First-principles data

BCTa$_{2}$ in No. 63, (101)-oriented surface by r2SCAN => surface energy γ 2.28 J m⁻²